DFT (r2SCAN) predicts that tetragonal Au2Ca5Ge (I4/mcm, no. 140) has an enthalpy of formation of -0.70 eV atom⁻¹. DFT (r2SCAN) gives hexagonal Al2Rh3Y (P6/mmm, no. 191) a volume per atom of 16.7 Å^3/atom. r2SCAN+rVV10 predicts that triclinic C10H14N2O4 (P-1, no. 2) has a number of 2p electrons per nitrogen atom in filled states of 3.5 and an occupied N 2p band centre relative to the VBM of -6.20 eV. DFT (r2SCAN) predicts that hexagonal AmBa6Cl2F12 (P-6, no. 174) has a shortest Am–F bond length of 2.42 angstrom, a shortest Ba–F bond length of 2.59 angstrom and a shortest Ba–Cl bond length of 3.32 angstrom.